Compound; Case; Theory; Remark; Result
bare W(110); "isopropoxodimethylaluminium adsorbed on a full inhibitor layer of aniline (bound by aniline → C6H6N* + ½ H2; 2.7 per nm²), 1.48 nm² cell"; r2SCAN+rVV10; -; "nearest-neighbour distance from the molecule's Al to inhibitor N 2.01 Å; z-position of the precursor Al relative to the top heavy atom of the undisturbed layer -0.5 Å; Q_Bader(adsorbate) 0.01 e"
amorphous HfO2 with 6.7 OH per nm²; "trichloro(cyclopentadienyl)hafnium adsorbed on a full inhibitor layer of butanethiol (bound by BuSH + OH* → C4H9S* + H2O; 3.3 per nm²), 1.19 nm² cell"; HSE06-D3(BJ)//r2SCAN+rVV10; "not checked against measurements; includes a rearrangement of the surface; one patch of a glass that a learned potential made"; non-dissociative adsorption energy (negative if bound) -1.50 eV
bare TiN(100); "reaction [C5H7O2]* + RuCpEt(CO)2 → Et* + [C5H7O2]Ru(C5H5)(CO)2* (RuCpEt(CO)2 = dicarbonyl(cyclopentadienyl)(ethyl)ruthenium) at a full inhibitor layer of acetylacetone (enol) (bound by Hacac → C5H7O2* + ½ H2; 3.4 per nm²), 1.78 nm² cell"; r2SCAN+rVV10; "not checked against measurements; from a constrained structure, not a true saddle; its electronic state is in doubt"; activation energy from the adsorbed state 4.71 eV
β-Si3N4(0001) with mixed OH/NH termination (6.0 and 6.0 groups per nm², respectively); reaction N-H* + Ru(C6H6)(chd) → N-Ru(chd)(C6H6·H)* (Ru(C6H6)(chd) = (benzene)(1,3-cyclohexadiene)ruthenium), lateral cell area 1.50 nm², under 10 Pa of gas; transition-state theory on r2SCAN+rVV10; "this method missed its lab check on sticking probabilities; a lower path may exist; a structure isn't fully relaxed; other bonds change too; the saddle may be that of another motion; the slab has a lower form; with estimated vibrations"; "log₁₀ of the Arrhenius prefactor for the surface reaction starting from the adsorbed state, in s⁻¹, at 250 °C 12.6; log10 k_fwd (k_fwd in s⁻¹, adsorbed reactant) at 250 °C -19.4"
Ru(0001) (clean surface); "reaction Ru(tmm)(CO)3 → C7H5O3Ru* + H* (by C-H scission; Ru(tmm)(CO)3 = tricarbonyl(trimethylenemethane)ruthenium) at a full inhibitor layer of phenol (bound by phenol → C6H5O* + ½ H2; 2.5 per nm²), simulation cell cross-section 1.57 nm²"; r2SCAN+rVV10; -; "reacting C···H separation at the transition state 1.50 Å; reacting H···Ru separation at the transition state 1.62 Å; reacting C···Ru separation at the transition state 2.14 Å"
methyl-functionalized amorphous SiO2 (model of SiOCH) with 2.8 Si-CH3/nm² and 1.4 OH/nm²; "dicobalt hexacarbonyl tert-butylacetylene adsorbed on a full inhibitor layer of (dimethylamino)trimethylsilane (bound by SiMe3(NMe2) + H* → SiC3H9* + C2H7N; 0.7 per nm²), simulation cell cross-section 1.45 nm²"; transition-state theory on r2SCAN+rVV10; "not checked against measurements; one patch of a glass that a learned potential made; the slab may have a lower form; with estimated vibrations"; "Arrhenius activation energy of molecular desorption at 250 °C 0.71 eV; log₁₀ of the Arrhenius prefactor for desorption of the intact molecule, in s⁻¹, at 250 °C 18.9; base-10 logarithm of the rate constant for desorption of the intact molecule in s⁻¹ at 150 °C 10.5; base-10 logarithm of the rate constant for desorption of the intact molecule in s⁻¹ at 250 °C 12.1"
wurtzite CoO(0001) with 5.7 bridging OH per nm² (a model of cobalt's native oxide); "reaction O-H* + Ru(EtCp)2 → O-Ru(EtCp)* + EtCpH (Ru(EtCp)2 = bis(ethylcyclopentadienyl)ruthenium) at a full inhibitor layer of 3-hexyne (bound by hexyne + H* → C6H11*; 2.8 per nm²), 1.40 nm² cell, gas at 10 Pa"; transition-state theory on r2SCAN+rVV10; "not checked against measurements; from a constrained structure, not a true saddle; with estimated vibrations"; "log₁₀ of the Arrhenius prefactor for the surface reaction starting from the adsorbed state, in s⁻¹, at 250 °C 13.3; log10 k_fwd (k_fwd in s⁻¹, adsorbed reactant) at 250 °C -57.1"
Ir(111) (clean surface); "reaction HfCp(NMe2)3 → C11H22HfN3* + H* (by C-H scission; HfCp(NMe2)3 = (cyclopentadienyl)tris(dimethylamido)hafnium), simulation cell cross-section 1.02 nm²"; optB88-vdW//r2SCAN+rVV10; "r2SCAN+rVV10 missed its lab check on barriers; crowded by its periodic images; the adsorbed molecule has a nearly broken bond"; activation energy from the adsorbed state 1.07 eV